compound, case, theory, remark, result
oxygen vacancy (V_O) in amorphous indium gallium zinc oxide with In:Ga:Zn = 4:1:1, model 4 (174 atoms/cell), HISS, a learned potential made the glass; not checked against measurements; corrected for the glass's own relaxation, "transition level below conduction band (+2/0, between each charge's most stable site) -0.60 eV"
SiO2 on 4H-SiC(0001) and (000-1) (model 2), Si atom (bonded to 4 O at 1.59 to 1.62 Å; 4.7 Å into the amorphous SiO2 from the interface at the Si face (0001) of 4H-SiC) in a stack, PBEsol ΔSCF on HSE06 geometries, atoms' shifts narrowly missed their lab check; one small model of the interface; the frozen core made Si's shifts 12% too large in test molecules; includes this model's interface dipole, core-level Si 2p binding-energy shift (relative to the mean line inside the 4H-SiC) 2.29 eV; initial-state part of the Si 2p shift (relative to the mean line inside the 4H-SiC) 0.69 eV; final-state (screening) part of the Si 2p shift (relative to the mean line inside the 4H-SiC) 1.60 eV
amorphous In-Ga-Zn oxide (In:Ga:Zn = 3:1:2), "Zn atom (bonded to 4 O at 1.86 to 2.05 Å), defect-free, quenched sample 3", HSE06 on r2SCAN geometries, such values missed their lab check; a learned potential made the glass, quadrupole coupling C_Q of ⁶⁷Zn -27.4 MHz
the reaction CHNC(CH3)NCH* → CHNC(CH3)NC* + H* on Al/Co-terminated CoAl(110), -, optB88-vdW//rev-vdW-DF2, the same calculation in rev-vdW-DF2 missed its lab check, activation barrier from the adsorbed reactant 0.33 eV
ferroelectric o-phase (Pca21) ZrO2 (001) layer between two grounded N-terminated WN (0001) contacts, "8-cation-layer monodomain film, abrupt interfaces, NiAs-type WN electrodes strained to match, cubic fluorite as the polarization reference", RPBE on r2SCAN+rVV10 geometries, not checked against measurements; the electrode is strained by up to 6.8%; an electrode reconstructed, out-of-plane electric field in the film (negative if it opposes the polarization) 8.9 MV/cm
baddeleyite (ZrO2), Cr at an interstitial site (Cr_i), DD-RSH-CAM, a lower state may be missing; less sure for a partly filled d or f shell; this method missed its lab check, transition level above valence band (+4/+3) 0.84 eV; transition level below conduction band (+4/+3) 5.44 eV; transition level above valence band (+3/+2) 2.81 eV; transition level below conduction band (+3/+2) 3.47 eV; transition level above valence band (+2/+1) 4.83 eV; transition level below conduction band (+2/+1) 1.46 eV
wurtzite AlN co-doped with Be (4.17% of cation sites) and Ge (4.17% of cation sites), "zero stress, one Al44Be2Ge2N48 special quasirandom structure (SQS)", r2SCAN+rVV10, -, static permittivity perpendicular to c (at fixed strain) 7.97; static permittivity along c (at fixed strain) 9.36
"third transition state in the aqueous cleavage of the Ga-O bond of Ga(OH)2(H2O)-OIn(OH)2(H2O) (a cluster model of an oxide of In, Ga, Zn or Sn, such as IGZO or ITO) by oxalic acid", "3 further explicit waters, etchant at 1 mol/L, a path on which the metal first binds the new group; at this point: Ga-O breaks", B3LYP-D4/C-PCM, -, Ga-O distance (bond to the leaving group) 3.023 Å; magnitude of the imaginary frequency 41 cm-1
GaN, "Li atom occupying a Ga lattice site (Li_Ga), lowest-energy structure taken separately for each charge", DD-r2SCAN, not checked against measurements, lowest principal value of the elastic dipole (positive if it expands the crystal) (charge 0) 3.0 eV; middle principal value of the elastic dipole (positive if it expands the crystal) (charge 0) 4.0 eV; highest principal value of the elastic dipole (positive if it expands the crystal) (charge 0) 7.1 eV
amorphous InGaZnO4 of low density (5.24 g/cm³), "Zn atom (neighbours O at 1.99, 2.03, 2.08 and 2.09 Å; H at 1.83 Å; nearest metal Zn at 2.93 Å; 1.83 Å from the defect) at interstitial H (charge -1; as H on metal; nearest metals Zn at 1.8 Å, In at 1.9 Å, Zn at 2.7 Å, Ga at 2.7 Å and In at 2.8 Å)", LAK on r2SCAN geometries, such values missed their lab check; a learned potential made the glass; usually not the lowest form at this charge; includes a lasting rearrangement of the glass, quadrupole coupling C_Q of ⁶⁷Zn 14.6 MHz; field-gradient asymmetry η 0.51
Cu at the coincidence boundary between Ru (0001) and 3C-SiC (111) terminated by Si, "1 solute per 0.76 nm², 4:3 surface unit cell match, twist angle 30°, SiC strain 1.4% and 1.4%", RPBE, "the same calculation in r2SCAN missed its lab check; an idealized interface, with no sites tried inside the SiC; includes a transfer of charge that parted faces wouldn't have", Rice-Wang change in the work of separation per solute atom (negative if embrittling) (solute on the SiC fracture surface) -0.25 eV
Mg_In + H near the interface of amorphous HfO2 on amorphous In3GaZn2O8, "within non-crystalline In3GaZn2O8, 3.2 Å from interface no. 1", r2SCAN, one site in one model; not checked against measurements, binding energy (positive if bound) relative to interstitial H 6.3 Å into the amorphous In3GaZn2O8 (Fermi level at the VBM of amorphous In3GaZn2O8) 0.01 eV; binding energy (positive if bound) relative to interstitial H 6.3 Å into the amorphous In3GaZn2O8 (Fermi level at mid-gap of amorphous In3GaZn2O8) 0.29 eV; binding energy (positive if bound) relative to interstitial H 6.3 Å into the amorphous In3GaZn2O8 (Fermi level at the CBM of amorphous In3GaZn2O8) 0.29 eV
Mo(110) with 0.9 O per nm² on its terrace, "etch step *MoO + *O → MoO2(g) (the Mo is an adatom, and takes O from the terrace), 1.12 nm² cell", r2SCAN+rVV10, not checked against measurements; a higher saddle may lie on the way; other bonds change too; the open-shell product is less sure, "overall barrier (largest rise from any state to a later one, desorption included) 6.63 eV"
near-interface O vacancy in Al2O3/GaN(0001), "4.8 Å into amorphous Al2O3 from interface 1 (Ga face, (0001), of GaN), site bonded to 3 Al", HISS, one site in one model; a metastable level in HSE06; not converged with the cell's size; the same calculation in HSE06 missed its lab check, transition level above valence band of GaN (+1/0) 2.04 eV
amorphous Al2O3 with 7.2 OH per nm², "inhibitor layer of trimethoxy(phenyl)silane (bound by SiPh(OMe)3 + H* → SiC8H11O2* + CH4O), 1.11 nm² cell", optB88-vdW//r2SCAN+rVV10, r2SCAN+rVV10 missed its lab check on layers' densities and losses; one patch of a glass that a learned potential made; sensitive to the site; the slab has a lower form, reaction energy per added molecule (from 0 to 0.9 per nm²) -1.32 eV; reaction energy per added molecule (from 0.9 to 1.8 per nm²) -1.18 eV
gaseous OsMe4, name: tetramethylosmium, PBE0-D3(BJ)//ωB97X-D3(BJ), not checked against measurements, vertical ionization energy 7.14 eV; adiabatic ionization energy 7.04 eV; adiabatic electron affinity 0.10 eV; anion vertical detachment energy 1.27 eV